Simulation summary

## KReBr6 (space group C2/c, #15)
r2SCAN+rVV10 results
V_zz at the K nucleus: 0.18 ×10²¹ V/m²
asymmetry parameter η of the K EFG tensor: 0.26
magnitude of e²qQ/h at the K site: 0.268 MHz
highest nuclear quadrupole resonance frequency of potassium: 0.135 MHz
V_zz at the Re nucleus: -7.46 ×10²¹ V/m²
asymmetry parameter η of the Re EFG tensor: 0.57

## NiAgAs2 (space group P-3m1)
r²SCAN results
V_zz at the As nucleus: 5.39 ×10²¹ V/m²
asymmetry parameter η of the As EFG tensor: 0.00
magnitude of e²qQ/h at the As site: 40.5 MHz
highest nuclear quadrupole resonance frequency of arsenic: 20.3 MHz

## NaAtO2F2 (space group Cmcm)
r²SCAN results
V_zz at the O nucleus: 13.5 ×10²¹ V/m²
asymmetry parameter η of the O EFG tensor: 0.02
magnitude of e²qQ/h at the O site: 8.38 MHz
highest nuclear quadrupole resonance frequency of oxygen: 2.52 MHz
V_zz at the F nucleus: 11.0 ×10²¹ V/m²
asymmetry parameter η of the F EFG tensor: 0.15

## Ba4AuI2Cl (space group P2/m, #10)
r2SCAN+rVV10 results
V_zz at the Cl nucleus: -1.42 ×10²¹ V/m²
asymmetry parameter η of the Cl EFG tensor: 0.33
magnitude of e²qQ/h at the Cl site: 2.81 MHz
highest nuclear quadrupole resonance frequency of chlorine: 1.43 MHz

## Sn5AsSe4 (space group I4/m, #87)
r2SCAN+rVV10 results
V_zz at the As nucleus: 4.27 ×10²¹ V/m²
asymmetry parameter η of the As EFG tensor: 0.00
magnitude of e²qQ/h at the As site: 32.1 MHz
highest nuclear quadrupole resonance frequency of arsenic: 16.1 MHz
V_zz at the Se nucleus: -1.28 ×10²¹ V/m²
asymmetry parameter η of the Se EFG tensor: 0.83

## Sr3Pd2Zn3 (space group Cmcm, #63)
r²SCAN results
V_zz at the Pd nucleus: -3.55 ×10²¹ V/m²
asymmetry parameter η of the Pd EFG tensor: 0.84
magnitude of e²qQ/h at the Pd site: 56.7 MHz
highest nuclear quadrupole resonance frequency of palladium: 15.4 MHz

## NdVO4 (space group I4_1/amd, #141)
r²SCAN results
V_zz at the V nucleus: -4.18 ×10²¹ V/m²
asymmetry parameter η of the V EFG tensor: 0.00
magnitude of e²qQ/h at the V site: 5.26 MHz
highest nuclear quadrupole resonance frequency of vanadium: 1.13 MHz
V_zz at the O nucleus: 1.96 ×10²¹ V/m²
asymmetry parameter η of the O EFG tensor: 0.57

## Hf2MnPd (space group P4/mmm, #123)
r²SCAN results
V_zz at the Hf nucleus: 2.60 ×10²¹ V/m²
asymmetry parameter η of the Hf EFG tensor: 0.00
magnitude of e²qQ/h at the Hf site: 212 MHz
highest nuclear quadrupole resonance frequency of hafnium: 45.5 MHz
V_zz at the Mn nucleus: 2.33 ×10²¹ V/m²
asymmetry parameter η of the Mn EFG tensor: 0.00

## BaSn4(PO4)6 (space group R-3, #148)
r²SCAN results
V_zz at the Ba nucleus: -21.9 ×10²¹ V/m²
asymmetry parameter η of the Ba EFG tensor: 0.00
magnitude of e²qQ/h at the Ba site: 125 MHz
highest nuclear quadrupole resonance frequency of barium: 62.6 MHz
V_zz at the P nucleus: -1.33 ×10²¹ V/m²
asymmetry parameter η of the P EFG tensor: 0.38

## Ba2AuAl7 (space group P-4m2, #115)
r²SCAN results
V_zz at the Ba nucleus: -2.18 ×10²¹ V/m²
asymmetry parameter η of the Ba EFG tensor: 0.54
magnitude of e²qQ/h at the Ba site: 12.4 MHz
highest nuclear quadrupole resonance frequency of barium: 6.52 MHz

## VMoRu (space group P4/nmm, #129)
r²SCAN results
V_zz at the V nucleus: 0.31 ×10²¹ V/m²
asymmetry parameter η of the V EFG tensor: 0.00
magnitude of e²qQ/h at the V site: 0.392 MHz
highest nuclear quadrupole resonance frequency of vanadium: 0.084 MHz
V_zz at the Mo nucleus: 3.46 ×10²¹ V/m²
asymmetry parameter η of the Mo EFG tensor: 0.00

## Cs2NaLuBi2 (space group Ibam, #72)
r2SCAN+rVV10 results
V_zz at the Cs nucleus: -0.84 ×10²¹ V/m²
asymmetry parameter η of the Cs EFG tensor: 0.39
magnitude of e²qQ/h at the Cs site: 0.069 MHz
highest nuclear quadrupole resonance frequency of cesium: 0.015 MHz
V_zz at the Na nucleus: -0.69 ×10²¹ V/m²
asymmetry parameter η of the Na EFG tensor: 0.95